Relaxed structures from a DFT study of these cases:
- C on O's site with added H near the interface of amorphous Al2O3 on amorphous In3GaZn2O8
- C on O's site near the interface of amorphous Al2O3 on amorphous In3GaZn2O8

They can include metastable forms and reference structures, such as a clean host or a free molecule. Learned potentials proposed many of the starting structures, and made any amorphous part.

A periodic cell (Al52CGa10HIn30O157Zn20, charge +3), relaxed in r2SCAN:
271
Lattice="11 0 0 0 11 0 0 0 26.1985" pbc="T T T"
O 0.354 10.205 0.171
In 8.282 3.512 0.282
O 7.504 9.471 0.3
In 2.546 3.739 0.63
Zn 3.545 0.404 0.691
O 5.551 7.159 0.681
Zn 6.836 0.237 0.76
O 9.285 5.141 1.016
Ga 5.731 5.262 1.049
O 5.96 3.203 1.138
In 3.449 7.467 1.103
In 9.389 9.236 1.114
O 1.331 7.922 1.2
In 10.975 6.321 1.295
Zn 10.918 2.379 1.519
O 3.843 5.239 1.493
O 3.334 9.72 1.59
O 9.069 2.223 1.7
O 3.403 1.974 1.948
Zn 1.395 9.843 1.934
O 9.445 7.541 2.424
O 5.887 0.096 2.493
O 1.247 3.474 2.465
O 0.84 0.694 2.607
Zn 8.516 5.651 2.696
O 8.927 10.486 2.726
In 5.394 2.166 2.797
O 6.571 5.627 2.763
O 3.833 7.466 3.232
Ga 2.115 1.902 3.292
In 4.534 9.55 3.274
Zn 8.894 2.667 3.544
Zn 4.102 5.173 3.455
O 0.574 6.459 3.537
Ga 10.402 0.009 3.675
O 0.348 9.368 3.86
O 7.172 1.94 3.97
O 9.48 4.461 4.022
Ga 10.295 7.74 4.118
In 7.346 10.694 4.228
O 4.73 3.517 4.253
Zn 2.273 7.135 4.329
O 6.204 8.905 4.309
In 0.642 4.463 4.366
O 3.325 10.961 4.4
In 6.578 6.856 4.53
O 10.043 1.473 4.678
O 2.646 5.284 4.816
O 1.811 2.597 4.967
O 8.736 7.212 5.079
Zn 1.772 10.048 5.136
O 6.92 4.943 5.646
In 6.325 2.804 5.675
O 8.873 10.087 5.695
O 2.492 8.339 5.909
O 6.312 0.442 5.983
Zn 4.307 0.498 5.977
In 8.963 4.84 6.086
O 5.206 6.787 6.133
In 3.187 3.91 6.212
O 0.249 7.656 6.224
O 0.046 4.731 6.421
In 9.31 0.95 6.585
Zn 1.119 1.758 6.595
O 4.491 2.327 6.634
O 0.924 10.828 6.664
O 8.146 2.853 6.764
C 1.464 7.992 6.859
In 8.763 8.372 6.944
In 4.59 8.341 7.177
Zn 5.927 5.376 7.292
H 1.891 7.073 7.35
O 4.286 10.335 7.619
O 10.587 2.033 7.708
Zn 0.021 6.152 7.706
O 9.044 6.356 7.682
O 2.125 2.935 7.797
O 6.865 8.662 8.011
Ga 0.897 9.546 7.995
In 6.411 10.84 8.042
O 4.202 4.737 8.062
O 8.358 0.497 8.422
O 10.066 9.243 8.595
In 3.982 2.549 8.741
O 5.969 1.748 8.892
In 7.849 2.742 8.872
O 6.793 4.734 8.945
O 4.098 7.985 9.195
In 0.437 3.044 9.253
Zn 8.505 5.554 9.377
O 0.471 6.859 9.556
O 1.694 9.646 9.699
O 9.461 3.873 9.767
Zn 2.295 7.484 9.82
In 3.857 10.068 9.848
O 3.266 1.053 10.066
In 4.847 5.162 10.059
Ga 10.177 8.084 10.075
In 9.322 0.087 10.195
In 6.659 8.299 10.201
O 5.98 10.268 10.176
O 8.545 7.233 10.414
O 10.861 1.373 10.501
O 1.99 3.538 10.513
Zn 1.454 0.368 10.696
O 4.71 3.214 10.713
Zn 6.021 1.614 10.91
O 7.984 1.636 10.889
O 3.119 6.265 11.134
O 5.986 6.508 11.136
O 9.984 9.436 11.398
Ga 3.241 2.415 11.677
In 9.266 2.919 11.904
In 1.703 4.974 12.036
O 3.673 9.469 11.956
Zn 7.948 6.317 12.158
In 4.483 7.455 12.335
O 2.123 1.046 12.397
O 10.847 4.086 12.441
O 7.932 4.483 12.544
O 6.259 8.656 12.527
O 5.145 1.292 12.637
Zn 5.399 10.385 12.778
O 3.064 3.731 12.975
Ga 9.946 8.924 13.227
O 10.017 1.383 13.289
O 8.661 7.593 13.409
Ga 0.832 1.36 13.641
O 0.636 8.261 13.587
In 2.42 9.481 13.636
O 3.386 7.539 14.006
O 1.083 5.536 14.116
Ga 5.852 2.076 14.164
O 5.702 3.917 14.223
Al 10.963 4.191 14.197
Al 7.531 4.205 14.258
O 7.685 2.377 14.372
Zn 3.857 4.406 14.497
In 7.131 8.547 14.527
O 6.271 10.465 14.601
O 1.188 10.85 14.616
O 0.906 2.818 14.743
O 9.389 9.887 14.737
O 9.407 4.505 14.947
Al 0.785 7.05 14.899
In 9.123 1.071 15.205
O 7.267 5.72 15.303
O 10.203 7.231 15.749
O 3.069 9.411 15.688
O 5.207 1.595 15.883
O 4.032 5.79 15.909
Al 8.952 5.962 15.917
Al 3.635 7.659 15.862
O 5.621 7.707 15.89
Al 6.089 0.076 16.239
O 1.904 6.936 16.226
Al 9.767 8.933 16.243
O 2.982 3.544 16.292
Al 1.797 10.498 16.294
Al 5.767 5.872 16.366
Al 1.191 2.64 16.528
O 8.079 8.466 16.57
O 7.774 0.405 16.748
O 10.343 2.069 16.701
Al 2.323 5.22 16.681
O 2.025 1.134 16.863
O 0.248 9.693 16.94
Al 4.52 2.881 16.953
O 0.594 4.333 17.006
O 5.723 4.194 17.202
Al 9.744 3.582 17.437
O 5.475 9.865 17.361
O 8.858 5.159 17.485
Al 6.536 8.303 17.456
O 8.009 2.885 17.839
O 3.846 7.775 17.843
O 6.609 6.439 17.939
Al 7.246 4.468 18.108
O 2.557 10.249 18.198
Al 7.88 1.22 18.324
Al 4.076 9.428 18.336
O 4.169 2.024 18.427
O 2.495 5.331 18.434
Al 2.495 1.134 18.698
Al 0.79 9.623 18.681
O 1.384 2.6 18.765
Al 2.683 6.992 18.923
Al 1.075 4.402 19.1
O 6.439 0.616 19.177
O 10.154 3.52 19.231
O 1.295 8.011 19.176
O 6.814 8.595 19.217
O 10.125 9.111 19.309
O 9.293 0.893 19.355
O 0.771 0.237 19.546
Al 10.849 1.871 19.532
O 10.994 5.768 19.5
Al 7.19 6.863 19.667
Al 5.024 1.564 19.934
O 7.478 4.768 19.868
Al 10.634 7.463 19.944
Al 9.396 5.073 20.039
O 8.887 6.844 20.074
O 4.51 9.404 20.132
Al 6.356 10.029 20.288
Al 9.435 10.376 20.273
O 3.316 0.901 20.388
O 3.41 6.824 20.518
O 5.903 6.443 20.838
O 5.844 2.892 20.913
O 1.813 4.34 20.887
O 7.937 10.233 21.098
O 0.409 1.946 21.27
Al 6.08 4.699 21.277
Al 4.789 7.807 21.267
Al 0.923 0.229 21.446
O 5.525 0.407 21.41
Al 3.753 10.508 21.485
Al 2.922 5.535 21.602
O 2.041 9.859 21.557
O 0.122 7.455 21.662
O 10.382 10.447 21.739
O 9.753 4.712 21.762
O 6.132 8.797 21.965
Al 1.352 3.133 22.092
Al 6.378 1.774 22.233
O 4.341 4.633 22.189
Al 1.685 8.188 22.392
Al 0.149 5.798 22.583
O 3.613 8.307 22.581
O 8.078 2.171 22.689
Al 7.542 9.509 22.651
O 7.13 4.819 22.8
O 1.923 6.355 22.792
Al 8.677 3.894 22.901
O 2.768 2.443 22.957
O 3.922 10.921 23.321
O 0.972 0.474 23.441
O 0.704 4.107 23.356
Al 10.436 10.014 23.423
Al 4.099 3.469 23.504
O 8.981 8.873 23.479
O 5.538 2.426 23.674
O 7.004 10.961 23.654
Al 2.614 0.926 23.863
O 0.734 8.853 23.875
O 10.201 6.005 24.071
O 5 6.422 24.132
Al 8.292 1.198 24.201
Al 6.55 5.742 24.223
Al 4.094 7.867 24.203
Al 5.345 10.738 24.355
O 9.76 0.307 24.547
Al 9.292 7.408 24.486
O 9.25 3.595 24.555
O 5.33 9.051 24.849
Al 10.939 4.181 24.931
O 7.577 7.082 24.861
Al 0.445 0.765 25.292
O 3.977 3.44 25.299
O 2.769 8.019 25.348
O 2.276 0.869 25.554
O 7.406 1.77 25.625
Al 5.648 2.615 25.571
O 6.559 4.596 25.576
Al 1.02 8.55 25.631
O 5.154 0.763 25.81
O 0.286 2.489 25.805
Al 6.521 8.174 25.835
O 10.239 7.885 25.908
O 0.997 5.018 26.155

A periodic cell (Al52CGa10HIn30O157Zn20, charge +2, net moment 1 μB), relaxed in r2SCAN:
271
Lattice="11 0 0 0 11 0 0 0 26.1985" pbc="T T T"
O 0.349 10.151 0.243
O 7.548 9.408 0.326
In 8.254 3.369 0.354
In 2.489 3.548 0.586
Zn 3.559 0.208 0.7
O 5.548 7.061 0.652
Zn 6.832 0.166 0.761
O 9.341 5 0.881
Ga 5.692 5.131 1.02
In 9.442 9.237 1.121
O 5.928 3.046 1.176
In 0.015 6.212 1.18
In 3.496 7.404 1.183
O 1.366 7.857 1.213
O 3.787 5.127 1.391
Zn 10.952 2.079 1.626
O 9.084 2.039 1.715
O 3.379 1.869 1.807
O 3.363 9.588 1.77
Zn 1.392 9.704 2.076
O 9.378 7.461 2.289
O 1.274 3.271 2.427
O 5.98 10.925 2.525
O 6.683 5.469 2.606
Zn 8.592 5.529 2.581
O 0.849 0.492 2.825
In 5.269 1.99 2.867
O 9.038 10.353 2.893
O 4.256 7.143 3.246
Ga 2.265 1.647 3.334
Zn 3.836 4.974 3.308
O 0.508 6.2 3.293
In 4.488 9.602 3.52
Zn 8.91 2.537 3.556
O 7.12 1.911 3.94
O 9.423 4.362 3.947
Ga 10.357 7.533 3.864
O 0.43 9.109 3.911
Ga 10.427 10.792 4.051
O 3.711 0.554 4.158
In 0.616 4.327 4.207
In 6.227 6.678 4.238
In 7.397 10.652 4.212
O 4.701 3.537 4.256
O 6.233 8.867 4.615
O 10.127 1.492 4.803
O 2.56 5.276 4.84
O 1.858 2.599 4.89
Zn 3.242 7.011 4.994
O 9.124 7.133 5.16
O 3.442 8.882 5.284
Zn 1.612 9.397 5.418
O 6.923 4.996 5.553
In 6.384 2.773 5.681
O 9.458 10.082 5.7
In 8.977 4.992 5.978
O 5.007 6.676 6.01
Zn 3.689 0.454 6.125
O 7.014 0.526 6.14
In 3.245 3.783 6.096
O 10.998 4.409 6.277
Zn 1.005 1.754 6.37
In 9.105 1.02 6.623
O 4.547 2.192 6.61
O 1.784 10.896 6.594
O 8.215 3.02 6.823
In 5.208 8.564 6.767
O 0.755 8.39 6.946
In 9.166 8.366 6.946
Zn 5.921 5.383 7.204
H 2.6 7.514 7.239
Zn 0.442 5.816 7.417
C 1.536 7.415 7.505
O 4.598 10.406 7.511
O 2.026 2.888 7.726
O 9.513 6.355 7.683
O 7.185 8.742 7.731
O 10.892 1.088 7.824
O 4.228 4.63 7.929
Ga 0.682 10.328 8.102
In 6.529 10.991 8.167
O 8.403 0.759 8.613
In 3.941 2.542 8.69
O 4.638 7.931 8.847
O 10.074 9.384 8.787
In 7.774 2.934 8.938
O 6.875 4.975 8.862
O 5.959 1.893 8.994
In 0.428 2.855 9.213
Zn 8.735 5.623 9.296
O 1.777 9.671 9.494
O 9.566 3.843 9.601
Zn 1.893 7.619 9.613
In 3.959 9.919 9.608
O 3.374 0.91 9.823
In 6.581 8.118 9.771
In 4.64 5.403 9.866
O 6.081 10.128 10.128
Ga 10.041 8.253 10.3
In 9.266 0.278 10.424
O 1.782 3.919 10.384
O 8.446 7.277 10.351
O 0.065 1.231 10.517
O 0.318 7.019 10.621
O 4.505 3.415 10.652
Zn 1.782 0.414 10.774
O 3.031 6.565 10.802
O 7.901 1.848 10.994
Zn 5.851 1.875 10.971
O 5.89 6.536 11.096
Ga 2.941 3.098 11.639
O 9.767 9.603 11.574
In 1.291 5.514 11.816
O 3.585 9.57 11.847
In 9.082 3.041 12.143
Zn 7.723 6.537 12.146
In 4.367 7.507 12.22
O 2.217 1.549 12.325
O 10.809 4.039 12.406
O 7.824 4.68 12.601
O 5.286 1.26 12.662
O 6.11 8.59 12.703
Zn 5.469 10.38 12.653
O 2.934 4.502 12.8
O 10.028 1.413 13.289
Ga 9.871 9.022 13.341
O 8.608 7.664 13.489
Ga 0.858 1.532 13.551
In 2.45 9.495 13.63
O 0.584 8.466 13.743
O 0.792 5.793 13.95
O 3.369 7.572 13.982
Al 10.929 4.312 14.137
Ga 5.886 2.028 14.201
O 7.717 2.475 14.323
O 5.618 3.878 14.262
Al 7.421 4.299 14.283
Zn 3.829 4.578 14.412
O 1.364 0.046 14.516
In 7.036 8.587 14.588
O 6.31 10.559 14.64
O 0.931 2.978 14.696
O 9.388 9.998 14.846
O 9.387 4.565 14.956
Al 0.695 7.171 14.957
In 9.12 1.129 15.216
O 7.216 5.755 15.365
O 3.02 9.421 15.706
O 5.24 1.622 15.932
O 4.02 5.829 15.943
Al 8.928 6.004 15.93
O 10.146 7.314 15.853
Al 3.602 7.679 15.858
O 5.575 7.74 15.965
O 1.877 6.914 16.205
Al 1.79 10.582 16.245
Al 6.114 0.102 16.292
O 2.984 3.582 16.268
Al 9.715 9.018 16.329
Al 5.735 5.917 16.438
Al 1.196 2.699 16.46
O 8.023 8.55 16.619
O 10.362 2.131 16.655
Al 2.336 5.238 16.722
O 7.796 0.458 16.783
O 2.01 1.2 16.869
Al 4.522 2.925 16.942
O 0.26 9.77 16.927
O 0.617 4.352 17.051
O 5.717 4.231 17.238
Al 9.762 3.62 17.443
O 5.459 9.898 17.406
O 8.862 5.192 17.502
Al 6.507 8.332 17.508
O 8.023 2.919 17.85
O 3.807 7.798 17.873
O 6.606 6.461 17.987
Al 7.255 4.497 18.125
O 2.556 10.309 18.206
Al 7.889 1.261 18.355
O 4.175 2.075 18.43
Al 4.049 9.45 18.359
O 2.509 5.342 18.473
Al 2.514 1.18 18.697
Al 0.804 9.651 18.669
O 1.396 2.606 18.85
Al 2.681 7.003 18.974
Al 1.082 4.402 19.13
O 6.448 0.638 19.184
O 10.163 3.53 19.238
O 1.301 8.041 19.193
O 6.803 8.598 19.261
O 10.118 9.11 19.271
O 9.299 0.912 19.376
O 0.004 5.781 19.509
O 0.745 0.223 19.589
Al 10.859 1.88 19.574
Al 7.195 6.869 19.711
Al 5.037 1.586 19.931
O 7.489 4.782 19.888
Al 10.646 7.475 19.964
Al 9.407 5.08 20.052
O 8.896 6.854 20.115
O 4.5 9.397 20.154
Al 6.356 10.036 20.309
Al 9.455 10.376 20.267
O 3.338 0.915 20.377
O 3.401 6.813 20.567
O 5.869 2.884 20.928
O 1.8 4.337 20.935
O 5.907 6.435 20.883
O 7.953 10.22 21.094
O 0.39 1.919 21.313
Al 6.097 4.685 21.31
Al 4.79 7.801 21.309
O 5.535 0.401 21.401
Al 0.914 0.199 21.482
Al 3.765 10.53 21.472
O 2.069 9.85 21.581
Al 2.927 5.514 21.655
O 0.151 7.435 21.683
O 9.776 4.675 21.755
O 10.385 10.384 21.753
O 6.132 8.808 21.983
Al 1.358 3.095 22.118
Al 6.412 1.738 22.237
O 4.347 4.588 22.206
Al 1.712 8.158 22.428
Al 0.15 5.746 22.617
O 3.617 8.245 22.635
O 8.108 2.143 22.651
Al 7.565 9.495 22.653
O 7.158 4.78 22.829
Al 8.715 3.862 22.915
O 1.912 6.311 22.851
O 2.778 2.383 22.96
O 3.961 10.877 23.308
O 0.983 0.447 23.44
O 0.68 4.034 23.391
Al 10.428 9.939 23.434
Al 4.122 3.398 23.504
O 8.979 8.807 23.488
O 7.045 10.952 23.64
O 5.562 2.361 23.678
Al 2.637 0.854 23.865
O 0.768 8.836 23.905
O 10.104 5.902 24.047
O 5.014 6.352 24.135
Al 8.362 1.235 24.205
Al 6.56 5.668 24.268
Al 4.128 7.809 24.251
Al 5.39 10.676 24.334
Al 9.284 7.34 24.507
O 9.78 0.242 24.559
O 9.259 3.369 24.557
O 7.585 7.005 24.91
O 5.388 8.992 24.852
Al 10.928 4.009 24.977
Al 0.472 0.661 25.3
O 3.969 3.324 25.284
O 2.822 8.014 25.405
O 2.301 0.676 25.547
O 7.4 1.68 25.634
Al 5.628 2.511 25.596
O 6.544 4.476 25.588
Al 1.064 8.513 25.664
O 5.156 0.651 25.815
O 0.351 2.363 25.872
O 10.29 7.83 25.884
Al 6.55 8.11 25.875
O 1.027 4.912 26.084

A periodic cell (Al52CGa10HIn30O157Zn20, charge +1), relaxed in r2SCAN:
271
Lattice="11 0 0 0 11 0 0 0 26.1985" pbc="T T T"
O 0.38 10.159 0.173
In 8.292 3.501 0.293
O 7.496 9.436 0.29
In 2.482 3.717 0.583
Zn 6.872 0.211 0.75
Zn 3.526 0.417 0.7
O 5.496 7.148 0.662
O 9.271 5.169 0.947
Ga 5.69 5.242 1.031
O 5.934 3.182 1.123
In 3.406 7.452 1.145
In 9.384 9.14 1.115
O 1.286 7.791 1.187
O 3.803 5.217 1.468
In 0.11 6.05 1.46
Zn 10.997 2.433 1.577
O 3.278 9.728 1.58
O 9.124 2.202 1.665
Zn 1.353 9.759 1.939
O 3.31 2.002 1.97
O 1.034 3.949 2.262
O 5.851 0.059 2.434
O 9.431 7.469 2.407
O 0.849 0.818 2.533
Zn 8.447 5.676 2.638
O 8.887 10.475 2.65
O 6.506 5.59 2.716
In 5.381 2.101 2.752
O 3.745 7.52 3.284
In 4.448 9.57 3.292
Zn 3.956 4.909 3.37
Ga 10.389 0.079 3.521
Ga 2.335 1.467 3.501
Zn 8.842 2.669 3.495
O 0.559 6.468 3.661
O 0.343 9.444 3.657
O 7.157 1.889 3.937
O 9.39 4.458 3.932
Ga 10.143 7.668 4.115
O 4.678 3.365 4.221
In 7.296 10.667 4.202
O 3.329 0.079 4.348
In 0.591 4.348 4.301
O 6.114 8.909 4.289
In 6.371 6.811 4.483
Zn 2.297 7.057 4.493
O 10.03 1.476 4.61
O 2.643 5.177 4.774
O 1.773 2.502 4.918
O 8.439 7.053 4.979
Zn 1.116 9.417 5.442
O 6.781 4.849 5.618
In 6.285 2.738 5.661
O 8.764 10.155 5.669
O 10.669 8.099 5.847
Zn 4.216 0.46 6.037
O 6.239 0.453 5.965
In 8.865 4.934 5.984
In 3.118 3.871 6.231
O 10.965 4.734 6.249
O 5.183 6.791 6.201
O 2.519 8.061 6.23
In 9.235 1.024 6.507
Zn 1.22 1.533 6.594
O 4.447 2.316 6.641
O 8.129 2.881 6.75
In 8.75 8.359 6.836
O 1.226 10.611 6.886
Zn 0.248 6.461 7.039
Zn 5.897 5.339 7.289
In 4.568 8.332 7.271
C 1.791 7.607 7.488
O 10.662 1.885 7.628
O 9.247 6.395 7.597
O 4.32 10.343 7.674
O 2.104 2.87 7.767
H 2.509 6.972 8.038
O 6.937 8.692 7.972
In 6.441 10.851 8.03
O 4.195 4.713 8.096
Ga 1.009 9.334 8.215
O 8.374 0.52 8.381
In 3.994 2.579 8.739
O 10.195 9.195 8.827
O 5.969 1.777 8.904
In 7.834 2.782 8.865
O 6.843 4.808 8.93
In 0.403 3.06 9.133
Zn 8.632 5.617 9.253
O 4.427 8.086 9.378
O 9.48 3.889 9.697
O 1.838 9.666 9.888
In 3.976 10.182 9.933
O 3.237 1.116 10.023
In 9.355 0.065 10.131
In 4.888 5.206 10.084
Zn 2.378 7.694 10.08
In 6.627 8.268 10.125
O 6.103 10.316 10.206
O 1.891 3.744 10.41
O 8.548 7.223 10.414
Ga 10.209 8.075 10.352
O 10.859 1.409 10.466
O 0.614 6.952 10.612
Zn 1.482 0.456 10.7
O 4.667 3.254 10.747
O 8.004 1.666 10.843
Zn 6.021 1.657 10.932
O 3.27 6.315 11.116
O 6.08 6.473 11.214
O 9.891 9.529 11.534
Ga 3.038 2.738 11.598
In 9.297 2.91 11.852
In 1.479 5.305 11.857
O 3.753 9.519 12.03
Zn 7.96 6.326 12.146
O 2.126 1.283 12.357
O 10.869 4.033 12.418
In 4.564 7.462 12.364
O 7.983 4.479 12.578
O 6.32 8.644 12.574
O 5.308 1.266 12.682
Zn 5.518 10.386 12.807
O 2.915 4.064 12.877
O 10.026 1.403 13.322
Ga 9.939 8.973 13.306
O 8.717 7.562 13.48
Ga 0.846 1.44 13.629
O 0.638 8.376 13.73
In 2.466 9.477 13.661
O 0.939 5.664 14.035
O 3.428 7.544 14.023
Al 10.967 4.233 14.149
Ga 5.879 2.091 14.198
O 5.691 3.932 14.232
Al 7.552 4.214 14.274
Zn 3.849 4.506 14.387
O 7.692 2.412 14.481
In 7.155 8.513 14.557
O 1.298 10.94 14.59
O 6.315 10.427 14.664
O 0.916 2.886 14.757
O 9.39 9.918 14.82
O 9.439 4.51 14.999
Al 0.75 7.095 14.955
In 9.137 1.084 15.226
O 7.281 5.718 15.333
O 3.06 9.399 15.731
O 5.222 1.582 15.908
O 4.042 5.78 15.914
Al 8.968 5.969 15.944
O 10.201 7.257 15.855
Al 3.642 7.651 15.869
O 5.622 7.694 15.919
O 1.917 6.907 16.233
Al 6.117 0.069 16.271
O 2.987 3.54 16.293
Al 9.754 8.96 16.313
Al 1.805 10.527 16.283
Al 5.771 5.861 16.375
Al 1.205 2.656 16.52
O 8.069 8.473 16.62
O 10.367 2.07 16.718
Al 2.361 5.209 16.695
O 7.797 0.403 16.787
O 2.032 1.151 16.885
Al 4.521 2.879 16.945
O 0.264 9.729 16.948
O 0.618 4.332 17.06
O 5.726 4.186 17.21
Al 9.754 3.586 17.428
O 5.476 9.865 17.389
O 8.864 5.164 17.52
Al 6.521 8.295 17.477
O 8.016 2.888 17.848
O 3.847 7.773 17.861
O 6.601 6.425 17.957
Al 7.245 4.465 18.114
O 2.562 10.268 18.225
Al 7.885 1.228 18.346
Al 4.069 9.428 18.345
O 4.176 2.037 18.435
O 2.523 5.327 18.45
Al 2.507 1.147 18.71
Al 0.803 9.637 18.686
O 1.395 2.592 18.808
Al 2.684 6.99 18.933
Al 1.079 4.398 19.081
O 6.439 0.619 19.186
O 10.157 3.516 19.226
O 1.295 8.015 19.166
O 6.797 8.58 19.238
O 10.122 9.113 19.293
O 9.292 0.897 19.378
Al 10.851 1.87 19.543
O 0.002 5.77 19.486
O 0.756 0.229 19.572
Al 7.182 6.851 19.679
Al 5.028 1.566 19.94
O 7.466 4.767 19.874
Al 10.633 7.462 19.928
Al 9.397 5.069 20.006
O 8.886 6.841 20.055
O 4.501 9.401 20.144
Al 6.348 10.023 20.296
Al 9.44 10.372 20.28
O 3.322 0.908 20.396
O 3.403 6.826 20.532
O 5.847 2.884 20.922
O 1.813 4.337 20.88
O 5.897 6.439 20.858
O 7.934 10.225 21.094
O 0.392 1.934 21.286
Al 6.075 4.69 21.284
Al 4.783 7.805 21.288
O 5.524 0.4 21.41
Al 0.905 0.218 21.475
Al 3.747 10.511 21.487
Al 2.911 5.53 21.608
O 0.117 7.454 21.644
O 2.037 9.854 21.557
O 9.741 4.701 21.721
O 10.37 10.423 21.759
O 6.124 8.805 21.974
Al 1.347 3.128 22.076
Al 6.386 1.754 22.242
O 4.332 4.621 22.184
Al 1.674 8.18 22.398
Al 0.119 5.791 22.562
O 3.599 8.297 22.596
O 8.083 2.174 22.666
Al 7.534 9.523 22.658
O 7.125 4.814 22.803
O 1.897 6.343 22.789
Al 8.683 3.903 22.889
O 2.755 2.441 22.955
O 0.664 4.097 23.318
O 3.92 10.925 23.316
O 0.971 0.453 23.444
Al 10.425 9.987 23.449
Al 4.094 3.457 23.502
O 8.958 8.865 23.478
O 7.003 10.989 23.646
O 5.536 2.421 23.668
Al 2.605 0.921 23.862
O 0.728 8.824 23.872
O 10.098 5.97 24.002
O 4.979 6.41 24.111
Al 8.325 1.244 24.205
Al 6.529 5.73 24.223
Al 4.074 7.858 24.223
Al 5.342 10.74 24.356
O 9.248 3.51 24.533
Al 9.252 7.387 24.487
O 9.764 0.302 24.561
O 5.32 9.05 24.837
Al 10.931 4.142 24.907
O 7.536 7.074 24.859
Al 0.451 0.74 25.331
O 3.969 3.428 25.29
O 2.758 8.008 25.364
O 2.278 0.873 25.549
O 7.402 1.765 25.627
Al 5.642 2.602 25.568
O 6.545 4.579 25.568
Al 0.982 8.462 25.641
O 5.144 0.759 25.808
O 0.311 2.487 25.812
Al 6.489 8.163 25.839
O 10.21 7.882 25.863
O 1.031 5.056 25.988
